DFT results

Q: What does DD-PBE0 on HSE06 geometries give for the antimony-sulfur pair (Sb_Si–S_Si) in Si (charge 0, spin 1/2, about C3v symmetry, nucleus: Sb with 3 Si at 2.54 Å, part of the defect, 3.87 Å from the atom with the most spin) (remark: the cell is far too small for this state)?
A: The quadrupole coupling eQVzz/h of ¹²¹Sb is 219 MHz and the net spin on the atom (in its Voronoi cell) is 0.008 electrons.